Calculated properties

Crystal  System  Functional  Remark  Result
reduced-density amorphous InGaZnO4 (ρ = 4.75 g cm⁻³)  In atom (bonded to 5 O; 3.89 Å from the defect) at an O vacancy (charge 0; the missing O was bonded to 2 In and 1 Ga; nearest metals In at 1.7 Å, Ga at 1.7 Å, In at 1.8 Å, Zn at 3.4 Å and In at 3.8 Å)  LAK on r²SCAN geometries  such values missed their lab check, which had only other elements; a learned potential made the glass  quadrupole coupling C_Q of ¹¹⁵In -138 MHz
α-cristobalite SiO2(101) with 4.9 F per nm²  etch step (*O)SiF3 + CF4(g) → *OCF3 + SiF4(g) (CF4 breaking the last Si-O back bond; once the site has reacted with 2 HF), 1.63 nm² cell  r²SCAN+rVV10  -  length of the new O-C bond in the product 1.35 Å